Computed values

With HISS, we obtain for defect complex of W_Ga and H near the interface of amorphous SiO2 on amorphous InGaZnO4 (6.1 Å into the amorphous InGaZnO4 from interface 1) (remark: one site in one model; includes a wider rearrangement of the stack; an unsure charge correction; the passivant doesn't stay bonded at the defect; not checked against measurements) a DFT reaction energy of passivation against H2 molecules, EF at mid-gap in amorphous InGaZnO4 (negative values exothermic) of -1.62 eV. Calculations on the reaction O-H* + Hf(NEtMe)4 → O-Hf(NEtMe)3* + HNEtMe (Hf(NEtMe)4 = tetrakis(ethylmethylamido)hafnium) at a full inhibitor layer of (dimethylamino)trimethylsilane (bound by SiMe3(NMe2) + H* → SiC3H9* + C2H7N; 2.5 per nm²) on amorphous HfO2 with 6.7 OH per nm² (1.19 nm² cell, gas at 10 Pa) with transition-state theory on HSE06-D3(BJ)//r²SCAN+rVV10 (remark: not checked against measurements; a surface atom is drawn up, over an unknown barrier; one patch of a glass that a learned potential made; other bonds change too; with estimated vibrations) yield a −kB d ln k_des/d(1/T) of the gaseous product at 250 °C of 0.86 eV and a log10 of the desorption rate constant of the gaseous product in s⁻¹ at 250 °C of 8.2. With RPBE on r²SCAN+rVV10 geometries, we obtain for a single Ir atom on unsupported pristine trigonal-prismatic (1H) monolayer WSe2 at 2% equibiaxial tensile strain (remark: not checked against measurements; may not be converged) an Eb for penetration through the sheet, from the most stable site of 1.07 eV. With RPBE, we obtain for SiC (space group P6_3mc) (4H polytype, in shear on (10-11) along [-12-10], other stresses relaxed) (remark: not checked against measurements) a shear strain (engineering) at peak stress of 28 %.